Calculated properties

hexagonal Ni6CaSi4 (space group No. 187) by r²SCAN => E_form -0.58 eV per atom
orthorhombic BeFeB (space group No. 62), (101) slab, slab: large by the study of adsorption in BEEF-vdW (on RPBE's structures) => σ_BEEF-vdW(ΔE_ads(H)) 0.11 eV
η-Ta2N3 (space group No. 62), (013) slab, slab: large by RPBE => O adsorption energy (RPBE) 0.077 eV
trigonal InLaTeO6 (space group No. 163), neutral missing O atom, oxygen chemical potential at its upper limit by r²SCAN => ΔE_f 3.24 eV
monoclinic VP4 (vanadium tetraphosphide) (space group No. 15), interstitial O by r²SCAN => binding energy for single-O insertion 1.40 eV, relaxation volume Ω_rel of an interstitial oxygen atom 13.8 Å^3, ΔM_tot of the cell on adding one O atom 0.00 μ_B
Gd8Ga7BO24 (space group P-1) by r²SCAN => E_form -2.88 eV per atom
cubic Ru3HfB (space group No. 221), (210) slab by r²SCAN => surface energy σ 2.97 J/m²
orthorhombic CrScC2 (space group No. 62) by GGA-PBEsol => E_form -0.34 eV per atom
monoclinic Bi4RbSe7 (space group No. 12), neutral missing Se atom, selenium chemical potential at its upper limit by r²SCAN => ΔE_f 0.57 eV
monoclinic Ti5HfC5 (space group No. 12) by r²SCAN => shear modulus of elasticity 163 GPa, Young's modulus 393 GPa
L21 VRu2Ge, (110) slab by r²SCAN => r2SCAN-calculated energy of nondissociative adsorption of H2O -0.81 eV
cubic Li2O (dilithium oxide) (space group No. 225), (110) slab, atoms: as cut by band alignment in G0W0 (on r²SCAN's bands) => IP (G0W0) 7.49 eV, electron affinity from one-shot GW -0.71 eV
orthorhombic Ti7Al16AuO40 (space group No. 42), (011) slab by r²SCAN => surface energy σ 1.04 J/m²
tetragonal CdRb2SiSe4 (space group No. 121), (110) slab by r²SCAN+rVV10 (remark: about 2.4 eV more on a face of like energy) => χ (semilocal DFT) 0.62 eV, ionisation energy I at the semilocal level 3.53 eV
monoclinic NbFeTe3 (space group No. 11) by r²SCAN => max. atomic moment 2.89 μ_B, saturation magnetization 0.00 T, min(E_non-FM) − E_FM -57 meV per magnetic atom
orthorhombic dibarium silicate (space group No. 62) by r²SCAN+rVV10 => E_form -3.33 eV per atom [experimental value: formation enthalpy = -544.8 kcal/mol, or -3.375 eV/atom]